DFT results

PBEsol-1/2 on Bi 6p gives Cs2BiH (space group Pnma) (shells: Bi 6p) a band gap in PBEsol-1/2 on Bi 6p of 1.78 eV.